Computed values

At the r²SCAN level, NaNbTeS (space group R3m) (temperature: 300) shows a relative weight of four-phonon processes in the scattering of heat-conducting phonons at room temperature (r2SCAN Boltzmann transport) of 6 % and a thermal-conductivity-weighted median phonon mean free path at room temperature from r2SCAN BTE calculations of 33.5 nm.
At the r²SCAN level, LuSF (space group P4/nmm) (temperature: 300) shows a relative weight of four-phonon processes in the scattering of heat-conducting phonons at room temperature (r2SCAN Boltzmann transport) of 7 % and a thermal-conductivity-weighted median phonon mean free path at room temperature from r2SCAN BTE calculations of 17.0 nm.
At the r²SCAN level, Rb2AlB3O7 (space group P21/c) (temperature: 300) shows a relative weight of four-phonon processes in the scattering of heat-conducting phonons at room temperature (r2SCAN Boltzmann transport) of 31 % and a thermal-conductivity-weighted median phonon mean free path at room temperature from r2SCAN BTE calculations of 1.0 nm.
According to r2SCAN+rVV10, La4AsO4I (space group P4/mmm) (temperature: 300) has a relative weight of four-phonon processes in the scattering of heat-conducting phonons at room temperature (r2SCAN Boltzmann transport) of 13 % and a thermal-conductivity-weighted median phonon mean free path at room temperature from r2SCAN BTE calculations of 12.6 nm.
At the r²SCAN level, Cd4B6O12S (space group I-43m) (temperature: 300) shows a relative weight of four-phonon processes in the scattering of heat-conducting phonons at room temperature (r2SCAN Boltzmann transport) of 7 %.
According to r²SCAN, LaZnPO (space group P4/nmm) (temperature: 300) has a relative weight of four-phonon processes in the scattering of heat-conducting phonons at room temperature (r2SCAN Boltzmann transport) of 6 % and a thermal-conductivity-weighted median phonon mean free path at room temperature from r2SCAN BTE calculations of 28.8 nm.
At the r2SCAN+rVV10 level, thallium copper hafnium telluride (Tl2Cu2HfTe4) (space group C222) (temperature: 300) shows a relative weight of four-phonon processes in the scattering of heat-conducting phonons at room temperature (r2SCAN Boltzmann transport) of 32 % and a thermal-conductivity-weighted median phonon mean free path at room temperature from r2SCAN BTE calculations of 3.0 nm.
According to r2SCAN+rVV10, SrMg2As2 (space group P-3m1) (temperature: 300, grain: 50) has a relative weight of four-phonon processes in the scattering of heat-conducting phonons at room temperature (r2SCAN Boltzmann transport) of 7 %, a thermal-conductivity-weighted median phonon mean free path at room temperature from r2SCAN BTE calculations of 39.8 nm and a phonon thermal conductivity at 50 nm grain size normalized to the bulk value (r2SCAN with dispersion, 300 K) of 52 %.
At the r²SCAN level, cesium silver silicide (Cs3AgSi4) (space group Pmmn) (temperature: 300) shows a relative weight of four-phonon processes in the scattering of heat-conducting phonons at room temperature (r2SCAN Boltzmann transport) of 17 % and a thermal-conductivity-weighted median phonon mean free path at room temperature from r2SCAN BTE calculations of 6.2 nm.
According to r²SCAN, GeSi2O6 (space group C2) (temperature: 300) has a relative weight of four-phonon processes in the scattering of heat-conducting phonons at room temperature (r2SCAN Boltzmann transport) of 29 % and a thermal-conductivity-weighted median phonon mean free path at room temperature from r2SCAN BTE calculations of 27.1 nm.
According to r²SCAN, Sr3UO6 (tristrontium uranate) (space group P21/c) (temperature: 300) has a relative weight of four-phonon processes in the scattering of heat-conducting phonons at room temperature (r2SCAN Boltzmann transport) of 26 % and a thermal-conductivity-weighted median phonon mean free path at room temperature from r2SCAN BTE calculations of 8.9 nm.
According to r2SCAN+rVV10, Ta2O3I4 (space group C2/m) (temperature: 300) has a relative weight of four-phonon processes in the scattering of heat-conducting phonons at room temperature (r2SCAN Boltzmann transport) of 15 % and a thermal-conductivity-weighted median phonon mean free path at room temperature from r2SCAN BTE calculations of 12.4 nm.